Calculated properties

breaking of the Ti-O bond in a cluster model of TiO2, Ti(OH)F2-OTi(OH)3, on reaction with F⁻ in the aqueous phase, 3 additional explicit waters, etchant concentration 1 mol/L, via initial coordination of the entering group to the metal by LC-ωPBE-D3(BJ)/SMD//B3LYP-D4 (remark: this method missed its lab check; the metal has fewer neighbors than in many solids, so may react far more easily than its film; the metal may hold too few waters; ωB97M-V's barriers on metals are below measured ones; forms with a further bridge, which can be much lower, were left out) → free energy of activation ΔG_act (25 °C, max. rise from reactants or any prior minimum) 37.7 kJ/mol, per-bond log10 TST rate (rate in s⁻¹) for 1 M etchant at T = 25 °C 6.2
Ge migration along the Σ5 (310)[001] symmetric tilt grain boundary in fcc Au by r²SCAN (remark: this method missed its lab check) → E_segr vs the solute in its ground-state site in bulk Au (<0 = bound) -0.55 eV
Ta at the Σ3 (111)[1-10] symmetric tilt grain boundary in bcc W, substituting for W, 1.44 solute atoms per nm² by PBEsol+SOC + Landauer transport (remark: the same calculation in r2SCAN missed its lab check on pure metals' clean boundaries; may not be converged) → RA_doped − RA_clean 0.010 fΩ m², RA product 1.45 fΩ m², mean electron reflectance 53.5 %, area-normalized Landauer conductance 0.3679 ×10¹⁵ S/m²
amorphous indium gallium zinc oxide with an atomic ratio of In:Ga:Zn = 3:1:1, O atom (bonded to 3 In and 1 Zn; 3.77 Å from the defect) at an O vacancy holding one H (charge +1; as H on metal; the missing O was bonded to 2 In and 2 Zn; nearest metals Zn at 1.9 Å, Zn at 1.9 Å, In at 2.1 Å, In at 2.5 Å and Zn at 3.7 Å) by HSE06 on r2SCAN geometries (remark: such values missed their lab check; a learned potential made the glass) → electric quadrupole coupling constant C_Q of the O-17 nucleus -1.77 MHz
single Sc atom on freestanding 1T-HfSe2 monolayer with one Se vacancy in the top Se layer, adatom arriving from the upper side, at its relaxed position by r2SCAN+rVV10 → Bader charge of Sc 1.14 e, minimum Sc–Se distance 2.59 Å, minimum Sc–Hf distance 3.10 Å
amorphous Ga-Zn-O with Ga:Zn = 5:1, Ga atom (bonded to 4 O; 3.53 Å from the defect) at interstitial H (charge -1; as H on metal; nearest metals Zn at 1.7 Å, Ga at 1.7 Å, Ga at 2.6 Å, Ga at 2.6 Å and Ga at 3.3 Å) by r²SCAN (remark: not checked against measurements; a learned potential made the glass; usually not the lowest form at this charge; without the cell's charged background, about 0.2 eV higher per unit of positive charge; with the core hole its sign may differ) → initial-state chemical shift of the Ga 1s binding energy from its mean in the defect-free film 0.10 eV, initial-state gallium 1s core-electron binding energy minus that of the same atom without the defect -0.10 eV
near-interface V_N–F defect in the SiO2/GaN(1-100) stack, z = 0.5 Å into GaN, with z = 0 at interface 1 by HSE06 (remark: one site in one model; the defect moves or rebonds away from this site; includes a wider rearrangement of the stack; not checked against measurements) → F binding energy (positive if bound) relative to interstitial F 5.2 Å into GaN, Fermi level at the GaN VBM 3.49 eV, ΔE_b (positive if bound) with respect to F_i 5.2 Å deep in the GaN, E_F at midgap(GaN) 3.49 eV
β-ZrF4(100) with one added ZrF4 unit, reaction Zr(CO)* + 4 F* → ZrF4(CO)(g) at the added Zr atom (originally bonded to 6 F), 1.54 nm² cell by ωB97M-V//r2SCAN+rVV10 (remark: not checked against measurements) → energy cost of releasing the etch product from the surface into the gas phase 2.18 eV